Calculated properties

crystal	functional	remark	shortest bond between an Ru atom of the adsorbate and an Ru atom of the surface [Å]	minimum bond length from adsorbed-species carbon to surface ruthenium [Å]	minimum bond length from adsorbed-species hydrogen to surface ruthenium [Å]	minimum bond length from adsorbed-species oxygen to surface ruthenium [Å]	d_max(Ru-C) within the adsorbate [Å]	length of the longest C-C bond within the adsorbed species [Å]
Ru(cyclo[CH2CHCHCHCHCH])(CO)3 adsorbed on Ru(10-11)	rev-vdW-DF2	some starts fell apart, so it may be short-lived	2.69	1.99	1.96	2.23	2.23	1.53